## CdZn7Se8 (F-43m, #216)
Boltzmann equation in r2SCAN results
κL,max/κL,min at 300 K (r2SCAN, BTE): 1.00
lattice thermal conductivity along the least conductive direction at 300 K (BTE, r2SCAN): 9.18 W/mK
r2SCAN BTE mode-averaged phonon linewidth normalized by frequency at 300 K: 1.10 %
direction-averaged lattice contribution to the thermal conductivity at 300 K from Boltzmann transport theory at the r2SCAN level: 9.18 W/mK

## BaSrHgGe (Imma)
Boltzmann equation in r2SCAN results
remark: without scattering by electrons; metallic, and in good metals electrons carry most of the heat; the lattice part leaves out scattering by electrons, so may be too high
κL,max/κL,min at 300 K (r2SCAN, BTE): 3.92
lattice thermal conductivity along the least conductive direction at 300 K (BTE, r2SCAN): 0.42 W/mK
average κL (r2SCAN, 300 K): 1.19 W/mK

## CrRh3O6 (Pc, #7)
Boltzmann equation in r2SCAN results
remark: without scattering by spins
κL,max/κL,min at 300 K (r2SCAN, BTE): 1.20
lattice thermal conductivity along the least conductive direction at 300 K (BTE, r2SCAN): 34.96 W/mK
average κL (r2SCAN, 300 K): 39.2 W/mK

## MgCo2O4 (P4_122, #91)
Boltzmann equation in r2SCAN results
remark: without scattering by spins
κL,max/κL,min at 300 K (r2SCAN, BTE): 1.11
lattice thermal conductivity along the least conductive direction at 300 K (BTE, r2SCAN): 31.25 W/mK
direction-averaged lattice contribution to the thermal conductivity at 300 K from Boltzmann transport theory at the r2SCAN level: 32.36 W/mK